We ran scalar-relativistic r2SCAN on the Se–Te pair (neutral atoms, isolated) (lowest-energy electronic solution found, interaction potential in units of the bare nucleus–nucleus Coulomb energy) (remark: not checked against measurements) and found that its screening function φ(1.3 Å) is 0.00302, its screening function φ(1.4 Å) is 0.00213, its screening function φ(1.5 Å) is 0.00145, its screening function φ(1.6 Å) is 0.000929, its screening function φ(1.8 Å) is 0.000248 and its screening function φ(2 Å) is -0.000111.
We ran r2SCAN-D4//ωB97X-D3(BJ) on the reaction CrI(g) + e⁻ → Cr⁺(g) + I⁻(g) + e⁻ (remark: not checked against measurements) and found that its thermodynamic energy threshold E_thr at 0 K is 6.96 eV.
When a parallel bilayer of H-MoTe2 sliding from AbA BcB to AbA CaC stacking (sites lettered from the bottom, anions in capitals) is calculated with optB86b-vdW (remark: the same calculation in r2SCAN+rVV10 missed its lab check; sensitive to the choice of valence shells), the width of a shear domain wall in the Frenkel–Kontorova model is 3.30 nm.
We ran harmonic transition-state theory on RPBE//rev-vdW-DF2 on surface decomposition of CH3CCHCCH3* to CH3CCHCCH2* + H* on the Al termination of RuAl(100) and found that its log10 of the forward rate coefficient in s⁻¹ at 200 °C is 0.2, its log10 of the forward rate coefficient in s⁻¹ at 300 °C is 2.3, its log10 of the forward rate coefficient in s⁻¹ at 400 °C is 3.8 and its 300 °C reverse rate constant per site at unit coverages, log10(k/s⁻¹) is 2.9.
When the Ge–Au pair (neutral atoms, isolated) (lowest electronic state identified) is calculated with scalar-relativistic r2SCAN, the energy of the next electron configuration found above the lowest at 1.4 Å separation is 0.98 eV.
We ran LAK + Boltzmann transport with a constant mean free path on Pt5ZnP [#123] (crystal structure from r2SCAN) (remark: the same calculation in r2SCAN missed its lab check) and found that its ordinary Hall effect (OHE) coefficient in a weak a-axis magnetic field at 295 K (negative for electrons) is 5.32 ×10⁻¹⁰ m³/C, its ordinary weak-field Hall coefficient at 295 K with the field along the c axis (negative for electron-like carriers) is 1.85 ×10⁻¹⁰ m³/C and its orientation-averaged normal Hall coefficient at 295 K (low field, negative for n-type conduction) is 4.17 ×10⁻¹⁰ m³/C.
When the iron interstitial (Fe_i) in 4H-carborundum (net magnetization 2 μB (q = 0), 1 μB (q = -1)) is calculated with r²SCAN (remark: such values missed their lab check), the emission FWHM at 0 K for hole capture in charge state -1 is 0.33 eV.
When a 4-layer stack of WS2 in AbA BcB CaC AbA stacking (sites lettered from the bottom, anions in capitals, doped by two symmetric gates, carriers at 300 K, atoms held fixed) is calculated with rev-vdW-DF2 with spin-orbit coupling (remark: not checked against measurements), the fraction of the doped electrons in layer 3 from the bottom at n = 1×10¹³ cm⁻² is 0.22, the fraction of the doped electrons in layer 4 from the bottom at n = 1×10¹³ cm⁻² is 0.08, the fraction of the doped electrons in layer 1 from the bottom at n = 3×10¹³ cm⁻² is 0.34, the fraction of the doped electrons in layer 2 from the bottom at n = 3×10¹³ cm⁻² is 0.28, the fraction of the doped electrons in layer 3 from the bottom at n = 3×10¹³ cm⁻² is 0.22 and the fraction of the doped electrons in layer 4 from the bottom at n = 3×10¹³ cm⁻² is 0.16.
When tetrakis(dimethylamido)hafnium adsorbed on a full inhibitor layer of ethanol (bound by EtOH → C2H5O* + ½ H2; 5.9 per nm²), less one molecule per cell, on bare (110) face of molybdenum (surface cell area 1.54 nm²) is calculated with optB88-vdW//r2SCAN+rVV10 (remark: not checked against measurements; the reference layer relaxed to a lower form), the molecular E_ads, negative for exothermic adsorption is -0.85 eV.
We ran ωB97X-D3(BJ) on the reactant-side complex (CH3CH2OH + Si(OH)(OSiH3)3 → H2O + Si(OSiH3)3(OCH2CH3), gas phase) (singlet; second reactant: a molecular model of a lone silanol; surface modeled: silica) and found that its r(H–O) of the scissile bond is 0.97 Å, its MBO of the H–O bond that breaks in the reaction is 0.96, its r(Si–O) of the scissile bond is 1.62 Å, its MBO of the Si–O bond that breaks in the reaction is 1.34, its d(H–O) for the bond formed by the reaction is 3.14 Å and its Mayer bond order (MBO) of the H–O bond created during the reaction is 0.00.
We ran RPBE//r2SCAN+rVV10 on the reaction MoOCl4 → MoOCl3* + Cl* on OH-terminated disordered RuO2 layer on Ru(0001) at 3.8 OH/nm², modelling native ruthenium oxide (surface cell area 1.57 nm²) (remark: r2SCAN+rVV10 missed its lab check on barriers; a lower path may exist; a structure isn't fully relaxed; its electronic state is in doubt; one patch of a glass that a learned potential made) and found that its transition-state energy relative to the separated reactants is 0.60 eV.
We ran r2SCAN+rVV10 on the reaction [C6H6N]* + Hf(MeCp)2Me(OMe) → Me* + [C6H6N]Hf(MeCp)2(OMe) (Hf(MeCp)2Me(OMe) = methoxo(methyl)bis(methylcyclopentadienyl)hafnium) at a full inhibitor layer of aniline (bound by aniline + OH* → C6H6N* + H2O; 4.2 per nm²), less one molecule per cell, on amorphous HfO2 with 6.7 OH/nm² (surface cell area 1.19 nm²) (remark: not checked against measurements; one patch of a glass that a learned potential made) and found that its transition-state energy relative to the separated reactants is 1.44 eV, its activation barrier from the adsorbed state is 2.35 eV, its E(adsorbed products) − E(separated reactants) is -0.35 eV and its E(separated products) − E(separated reactants) is 0.65 eV.
When an O atom (bonded to 3 Ga; 3.70 Å from the defect) at an O vacancy holding one H (charge -1; as H on metal; the missing O was bonded to 4 Ga; nearest metals Ga at 1.2 Å, Ga at 1.5 Å, Ga at 3.2 Å, Ga at 3.4 Å and Ga at 3.4 Å) in am-Ga2O3 is calculated with r²SCAN (remark: such values missed their lab check; a learned potential made the glass; metals trap two of the electrons, and in HSE06 such forms are almost never as stable as charge +1), the ¹⁷O quadrupole coupling C_Q (eQV_zz/h) is 5.62 MHz and the quadrupolar asymmetry parameter η_Q is 0.09.
We ran r2SCAN+rVV10 on the tetragonal P42/nmc phase of ZrO2 with 6.25% Ce on cation sites, the dopants filling neighbouring cation planes one after another, planes normal to the polar phase's c axis (relaxed lattice, Zr30Ce2O64 simulation cell) and found that its mass density is 6.170 g/cc and its ω_eff of the polar phonons is 212 cm⁻¹.
We ran transition-state theory on ωB97M-V//r2SCAN+rVV10 on the reaction O-H* + MoOF4 → O-MoOF3* + HF on amorphous TiO2 with 4.1 OH/nm² (A = 1.46 nm², P = 10 Pa) (remark: not checked against measurements; one patch of a glass that a learned potential made) and found that its Arrhenius activation energy for product desorption into the gas phase at 250 °C is 0.39 eV and its log10(k_des/s⁻¹) of the gaseous product at 250 °C is 12.3.
When antipolar o-Hf0.5Zr0.5O2 (Pbca) with Ti substituted at 6.25% of the cation sites (ε_xx = ε_yy = +3% referred to the polar phase's (001) plane, this phase's own lowest-energy orientation, one SQS realization, Hf15Zr15Ti2O64) is calculated with GGA-PBEsol (remark: not checked against measurements), the calculated band gap (counting any defect levels) is 2.91 eV.